First-principles data

Q: What does HISS give for a native C interstitial complexed with a native C interstitial in 4H-silicon carbide (P6₃mc, no. 186) (overall spin moment 0 μB when the defect charge is +2, 1 μB when it is +1) (remark: such values missed their lab check)?
A: The emission linewidth at 0 K for electron capture by the +2 charge state is 0.66 eV.